{"formula": "RbFeSe2", "sg": "I-42d", "xc": "r²SCAN+rVV10", "effective hole mass mh* along the direction of largest mass [m_e]": 2.57, "vertical energy spacing from the valence band edge to the next band below [eV]": 0.49, "closest approach in energy of the next band to the lowest conduction band in the vicinity of the CBM [eV]": 0.08, "minimum VB1–VB2 splitting over states near the VBM [eV]": 0.38}